Within r2SCAN, Y6AgSe5 (yttrium silver selenide) (C2/m, No. 12) is found to have a ħω_p (intraband, unscreened) of 2.49 eV, a smallest eigenvalue of the unscreened plasma frequency tensor of 2.19 eV, a ħω of the lowest plasmon of 14.90 eV, a negative of the ratio of the real to the imaginary part of the permittivity at 633 nm of 0.69, a solar absorptance of an opaque sample of 47 % and a daylight transmittance of a 10 nm film of 53 %.
AsBaFRu (P4/nmm, No. 129) was studied in r2SCAN, where its ħω_p (intraband, unscreened) equals 2.22 eV, its smallest eigenvalue of the unscreened plasma frequency tensor equals 0.14 eV, its ħω of the lowest plasmon equals 11.81 eV, its onset of interband transitions equals 0.47 eV, its solar absorptance of an opaque sample equals 64 % and its daylight transmittance of a 10 nm film equals 37 %.
Within r2SCAN, intermetallic Ca2RhCu (P2_1/m, No. 11) is found to have a ħω_p (intraband, unscreened) of 2.69 eV, a smallest eigenvalue of the unscreened plasma frequency tensor of 2.28 eV, a ħω of the lowest plasmon of 8.34 eV, a negative of the ratio of the real to the imaginary part of the permittivity at 633 nm of 0.16, a solar absorptance of an opaque sample of 46 % and a daylight transmittance of a 10 nm film of 34 %.
Within r2SCAN, intermetallic PtAu5Zn8 (I-4, No. 82) is found to have a ħω_p (intraband, unscreened) of 5.94 eV, a smallest eigenvalue of the unscreened plasma frequency tensor of 5.79 eV, a ħω of the lowest plasmon of 11.70 eV, a negative of the ratio of the real to the imaginary part of the permittivity at 633 nm of 1.5, a solar absorptance of an opaque sample of 19 % and a daylight transmittance of a 10 nm film of 22 %.
Sr3Ni2Cu2P4 (strontium nickel copper phosphide) (P-3m1, No. 164) was studied in r2SCAN, where its ħω_p (intraband, unscreened) equals 3.14 eV, its smallest eigenvalue of the unscreened plasma frequency tensor equals 0.16 eV, its ħω of the lowest plasmon equals 14.77 eV, its solar absorptance of an opaque sample equals 59 %, its daylight transmittance of a 10 nm film equals 48 % and its bandwidth of hyperbolic dispersion equals 0.34 eV.
Sc2GaGe (scandium gallium germanide) (Amm2, No. 38) was studied in r2SCAN, where its ħω_p (intraband, unscreened) equals 3.63 eV, its smallest eigenvalue of the unscreened plasma frequency tensor equals 2.23 eV, its ħω of the lowest plasmon equals 15.17 eV, its solar absorptance of an opaque sample equals 52 %, its daylight transmittance of a 10 nm film equals 29 % and its bandwidth of hyperbolic dispersion equals 0.00 eV.
Within r2SCAN, inverse Heusler AlCuFe2 is found to have a ħω_p (intraband, unscreened) of 6.77 eV, a ħω of the lowest plasmon of 16.43 eV, a solar absorptance of an opaque sample of 38 %, a daylight transmittance of a 10 nm film of 28 % and an absorptive part ε_2 of the interband dielectric function averaged from 800 to 2500 nm of 14.
CaLa5Ir4 (C2/m) was studied in r2SCAN, where its ħω_p (intraband, unscreened) equals 2.68 eV, its smallest eigenvalue of the unscreened plasma frequency tensor equals 2.31 eV, its ħω of the lowest plasmon equals 11.26 eV, its solar absorptance of an opaque sample equals 48 %, its daylight transmittance of a 10 nm film equals 25 % and its bandwidth of hyperbolic dispersion equals 0.00 eV.
Within r2SCAN, SrMnGe3 (strontium manganese germanide) (P6_3/mmc, No. 194) is found to have a ħω_p (intraband, unscreened) of 2.91 eV, a smallest eigenvalue of the unscreened plasma frequency tensor of 2.78 eV, a ħω of the lowest plasmon of 15.75 eV, a solar absorptance of an opaque sample of 44 %, a daylight transmittance of a 10 nm film of 18 % and a bandwidth of hyperbolic dispersion of 0.00 eV.
intermetallic YCuAl3 (I4mm, No. 107) was studied in r2SCAN, where its ħω_p (intraband, unscreened) equals 4.69 eV, its smallest eigenvalue of the unscreened plasma frequency tensor equals 3.95 eV, its ħω of the lowest plasmon equals 14.61 eV, its solar absorptance of an opaque sample equals 40 %, its daylight transmittance of a 10 nm film equals 18 % and its bandwidth of hyperbolic dispersion equals 0.00 eV.
Within r2SCAN+rVV10, La4Se3 (lanthanum selenide) (R-3m, No. 166) is found to have a ħω_p (intraband, unscreened) of 2.41 eV, a smallest eigenvalue of the unscreened plasma frequency tensor of 1.07 eV, a ħω of the lowest plasmon of 11.34 eV, a negative of the ratio of the real to the imaginary part of the permittivity at 633 nm of 0.34, a solar absorptance of an opaque sample of 49 % and a daylight transmittance of a 10 nm film of 63 %.
Ca3Pt2Si4 (C2/m) was studied in r2SCAN, where its ħω_p (intraband, unscreened) equals 3.91 eV, its smallest eigenvalue of the unscreened plasma frequency tensor equals 2.67 eV, its ħω of the lowest plasmon equals 15.10 eV, its negative of the ratio of the real to the imaginary part of the permittivity at 633 nm equals 0.15, its solar absorptance of an opaque sample equals 48 % and its daylight transmittance of a 10 nm film equals 38 %.
Within r2SCAN, BaAg4Al4 (P42/nmc) is found to have a ħω_p (intraband, unscreened) of 4.17 eV, a smallest eigenvalue of the unscreened plasma frequency tensor of 3.17 eV, a ħω of the lowest plasmon of 10.32 eV, a negative of the ratio of the real to the imaginary part of the permittivity at 633 nm of 0.18, a solar absorptance of an opaque sample of 36 % and a daylight transmittance of a 10 nm film of 20 %.
Within r2SCAN, intermetallic Nb6Zn7 (R-3m, No. 166) is found to have a ħω_p (intraband, unscreened) of 2.40 eV, a smallest eigenvalue of the unscreened plasma frequency tensor of 2.18 eV, a ħω of the lowest plasmon of 17.60 eV, a negative of the ratio of the real to the imaginary part of the permittivity at 633 nm of 0.01, a solar absorptance of an opaque sample of 40 % and a daylight transmittance of a 10 nm film of 20 %.
Within r2SCAN, LaCuAlSi2 (lanthanum copper aluminum silicide) (I-4m2, No. 119) is found to have a ħω_p (intraband, unscreened) of 4.80 eV, a smallest eigenvalue of the unscreened plasma frequency tensor of 3.78 eV, a ħω of the lowest plasmon of 14.82 eV, a negative of the ratio of the real to the imaginary part of the permittivity at 633 nm of 0.10, a solar absorptance of an opaque sample of 42 % and a daylight transmittance of a 10 nm film of 27 %.
Within r2SCAN, intermetallic GaAlSn (F-43m, No. 216) is found to have a ħω_p (intraband, unscreened) of 2.71 eV, a ħω of the lowest plasmon of 13.61 eV, a negative of the ratio of the real to the imaginary part of the permittivity at 633 nm of 3.0, a solar absorptance of an opaque sample of 14 %, a daylight transmittance of a 10 nm film of 22 % and an absorptive part ε_2 of the interband dielectric function averaged from 800 to 2500 nm of 170.
Within r2SCAN, Au3Sb2 (gold antimonide) (R-3m, No. 166) is found to have a ħω_p (intraband, unscreened) of 7.91 eV, a smallest eigenvalue of the unscreened plasma frequency tensor of 7.05 eV, a ħω of the lowest plasmon of 9.72 eV, a negative of the ratio of the real to the imaginary part of the permittivity at 633 nm of 1.3, a solar absorptance of an opaque sample of 17 % and a daylight transmittance of a 10 nm film of 15 %.
Within r2SCAN, DyAu2Si2 (dysprosium gold silicide) (I4/mmm, No. 139) is found to have a ħω_p (intraband, unscreened) of 5.06 eV, a ħω of the lowest plasmon of 15.46 eV, a solar absorptance of an opaque sample of 45 %, a daylight transmittance of a 10 nm film of 24 %, a bandwidth of hyperbolic dispersion of 0.00 eV and an absorptive part ε_2 of the interband dielectric function averaged from 800 to 2500 nm of 24.
intermetallic ZrTi2Pd9 (P4/mmm, No. 123) was studied in r2SCAN, where its ħω_p (intraband, unscreened) equals 2.18 eV, its smallest eigenvalue of the unscreened plasma frequency tensor equals 1.76 eV, its ħω of the lowest plasmon equals 9.21 eV, its solar absorptance of an opaque sample equals 40 %, its daylight transmittance of a 10 nm film equals 9 % and its bandwidth of hyperbolic dispersion equals 0.00 eV.
Within r2SCAN, intermetallic Y2CoSn6 (Cmmm, No. 65) is found to have a ħω_p (intraband, unscreened) of 4.05 eV, a smallest eigenvalue of the unscreened plasma frequency tensor of 2.70 eV, a ħω of the lowest plasmon of 14.27 eV, a solar absorptance of an opaque sample of 43 %, a daylight transmittance of a 10 nm film of 20 % and a bandwidth of hyperbolic dispersion of 0.00 eV.
intermetallic Pd6Pt2Bi (C2/m, No. 12) was studied in r2SCAN, where its ħω_p (intraband, unscreened) equals 4.05 eV, its smallest eigenvalue of the unscreened plasma frequency tensor equals 3.39 eV, its negative of the ratio of the real to the imaginary part of the permittivity at 633 nm equals 0.52, its solar absorptance of an opaque sample equals 31 %, its daylight transmittance of a 10 nm film equals 21 % and its bandwidth of hyperbolic dispersion equals 0.00 eV.
As2GeLa6Se3 (C2/m, No. 12) was studied in r2SCAN+rVV10, where its ħω_p (intraband, unscreened) equals 3.59 eV, its smallest eigenvalue of the unscreened plasma frequency tensor equals 3.53 eV, its ħω of the lowest plasmon equals 1.07 eV, its width of the transparency window above the plasmon equals 0.00 eV, its solar absorptance of an opaque sample equals 67 % and its daylight transmittance of a 10 nm film equals 58 %.
Within r2SCAN, intermetallic Mg5Au3 (I4/mcm, No. 140) is found to have a ħω_p (intraband, unscreened) of 5.22 eV, a smallest eigenvalue of the unscreened plasma frequency tensor of 5.02 eV, a ħω of the lowest plasmon of 9.56 eV, a negative of the ratio of the real to the imaginary part of the permittivity at 633 nm of 1.9, a solar absorptance of an opaque sample of 16 % and a daylight transmittance of a 10 nm film of 26 %.
intermetallic HfTiCu (P4/mmm, No. 123) was studied in r2SCAN, where its ħω_p (intraband, unscreened) equals 3.14 eV, its smallest eigenvalue of the unscreened plasma frequency tensor equals 2.46 eV, its ħω of the lowest plasmon equals 15.09 eV, its solar absorptance of an opaque sample equals 40 %, its daylight transmittance of a 10 nm film equals 17 % and its bandwidth of hyperbolic dispersion equals 0.00 eV.
intermetallic Ca2YPt3 (Cmmm, No. 65) was studied in r2SCAN, where its ħω_p (intraband, unscreened) equals 5.43 eV, its smallest eigenvalue of the unscreened plasma frequency tensor equals 5.29 eV, its ħω of the lowest plasmon equals 10.77 eV, its negative of the ratio of the real to the imaginary part of the permittivity at 633 nm equals 1.0, its solar absorptance of an opaque sample equals 35 % and its daylight transmittance of a 10 nm film equals 37 %.
Within r2SCAN, Sc2InAlC (P4/mmm) is found to have a ħω_p (intraband, unscreened) of 2.30 eV, a ħω of the lowest plasmon of 14.09 eV, a solar absorptance of an opaque sample of 46 %, a daylight transmittance of a 10 nm film of 24 %, a bandwidth of hyperbolic dispersion of 0.00 eV and an absorptive part ε_2 of the interband dielectric function averaged from 800 to 2500 nm of 31.
intermetallic Sr2Pd3AgAl4 (P-4m2, No. 115) was studied in r2SCAN, where its ħω_p (intraband, unscreened) equals 4.83 eV, its smallest eigenvalue of the unscreened plasma frequency tensor equals 3.93 eV, its ħω of the lowest plasmon equals 11.30 eV, its negative of the ratio of the real to the imaginary part of the permittivity at 633 nm equals 1.0, its solar absorptance of an opaque sample equals 26 % and its daylight transmittance of a 10 nm film equals 38 %.
intermetallic Ca3Pd12Bi (P4/mmm, No. 123) was studied in r2SCAN, where its ħω_p (intraband, unscreened) equals 3.19 eV, its smallest eigenvalue of the unscreened plasma frequency tensor equals 2.93 eV, its ħω of the lowest plasmon equals 8.70 eV, its negative of the ratio of the real to the imaginary part of the permittivity at 633 nm equals 0.08, its solar absorptance of an opaque sample equals 43 % and its daylight transmittance of a 10 nm film equals 24 %.
ZrTi2In4 (I4/mmm) was studied in r2SCAN, where its ħω_p (intraband, unscreened) equals 3.09 eV, its ħω of the lowest plasmon equals 13.45 eV, its solar absorptance of an opaque sample equals 50 %, its daylight transmittance of a 10 nm film equals 27 %, its bandwidth of hyperbolic dispersion equals 0.00 eV and its absorptive part ε_2 of the interband dielectric function averaged from 800 to 2500 nm equals 26.
Within r2SCAN, intermetallic Mg6In12Sn (R-3m, No. 166) is found to have a ħω_p (intraband, unscreened) of 5.15 eV, a smallest eigenvalue of the unscreened plasma frequency tensor of 4.91 eV, a ħω of the lowest plasmon of 11.28 eV, a negative of the ratio of the real to the imaginary part of the permittivity at 633 nm of 1.5, a solar absorptance of an opaque sample of 16 % and a daylight transmittance of a 10 nm film of 14 %.
intermetallic GaAl8 (I4/mmm, No. 139) was studied in r2SCAN, where its ħω_p (intraband, unscreened) equals 11.13 eV, its smallest eigenvalue of the unscreened plasma frequency tensor equals 11.06 eV, its ħω of the lowest plasmon equals 15.60 eV, its negative of the ratio of the real to the imaginary part of the permittivity at 633 nm equals 1.5, its solar absorptance of an opaque sample equals 10 % and its daylight transmittance of a 10 nm film equals 6 %.
YbAgGe (P-62m) was studied in r2SCAN, where its ħω_p (intraband, unscreened) equals 2.86 eV, its smallest eigenvalue of the unscreened plasma frequency tensor equals 2.50 eV, its solar absorptance of an opaque sample equals 52 %, its daylight transmittance of a 10 nm film equals 30 % and its absorptive part ε_2 of the interband dielectric function averaged from 800 to 2500 nm equals 19.